{"compound": "Al2In2PAs3", "space_group": "C2/m", "method": "HSE06", "volume [Å³/atom]": 19.9}